Calculated properties

| Compound | Symmetry | Case | Method | Remark | Result |
|---|---|---|---|---|---|
| niobium monoboride (NbB) | Fm-3m | - | HSE06 | - | density of states within about 0.4 eV of the Fermi level 0.166 states/eV per atom |
| zirconium molybdenum nitride (ZrMo$_2$N$_3$) | P6$_3$/mcm | - | GGA-PBEsol | - | density of states within about 0.4 eV of the Fermi level 0.451 states/eV per atom; shear modulus (Hill average) 179.8 GPa; Young's modulus (Hill average) 456.2 GPa; elastic constant C11 485.6 GPa; elastic constant C12 250.4 GPa; elastic constant C13 189.1 GPa |
| tantalum niobium tungsten sulfide (TaNb$_2$WS$_8$) | Pmm2 | P$_{\mathrm{S}}$ (next to 1 Nb and 2 Ta), 1/16 substitution | rVV10 | - | density of states within about 0.4 eV of the Fermi level 0.573 states/eV per atom |
| gamma′-Cu$_3$Al | - | Na$_{\mathrm{Al}}$, with 25% sodium | HSE12 | - | density of states within about 0.4 eV of the Fermi level 0.216 states/eV per atom |
| Ta$_2$PtCoCu$_2$Al$_2$ | P-4m2 | - | HSEsol | - | density of states within about 0.4 eV of the Fermi level 0.250 states/eV per atom |
| Zr3O | R-3c | Nb substituting for Zr, 1 in 24 | rev-vdW-DF2 | - | density of states within about 0.4 eV of the Fermi level 0.643 states/eV per atom |
| MgLaPd$_2$Zn intermetallic | I-4m2 | - | r²SCAN+SOC | - | density of states within about 0.4 eV of the Fermi level 0.473 states/eV per atom |
| Ba$_2$Zn$_2$SiSn | P-6m2 | K$_{\mathrm{Ba}}$, 1/8 substitution | HISS | - | density of states within about 0.4 eV of the Fermi level 0.182 states/eV per atom |
| hafnium titanium germanide (HfTi$_9$Ge$_6$) | P312 | Hf$_{\mathrm{Ti}}$ (q = 0) (site 1 of 4), 32-atom supercell | r²SCAN | - | density of states within about 0.4 eV of the Fermi level 0.661 states/eV per atom |
| D022 TaPd3 | I4/mmm | Ag substituting for Pd (site 2 of 2), 1 in 27 | r²SCAN+SOC | - | density of states within about 0.4 eV of the Fermi level 0.369 states/eV per atom |
| Nb$_5$Ga$_3$ intermetallic | I4/mcm | - | BEEF-vdW | - | density of states within about 0.4 eV of the Fermi level 0.695 states/eV per atom |
| tetragonal SrCuO$_2$ | - | In$_{\mathrm{Cu}}$, 1/8 substitution | r²SCAN+rVV10 | doubtful: the cells may be in different spin or electronic states, so their differences needn't come from the stated change | density of states within about 0.4 eV of the Fermi level 0.155 states/eV per atom |
| NbMo3S3Se5 | Cm | neutral Se vacancy (site 5 of 5), 24-atom cell | rVV10 | - | density of states within about 0.4 eV of the Fermi level 0.453 states/eV per atom |
| Si$_7$C$_3$ | Cm | - | LDA | - | density of states within about 0.4 eV of the Fermi level 0.136 states/eV per atom |
| TiCu$_8$ intermetallic | I4/mmm | - | HSEsol | - | density of states within about 0.4 eV of the Fermi level 0.469 states/eV per atom |
| Pt$_7$Pd intermetallic | Fm-3m | Al$_{\mathrm{Pt}}$ (next to 12 Pt), 1/28 substitution | r²SCAN+SOC | - | density of states within about 0.4 eV of the Fermi level 1.247 states/eV per atom |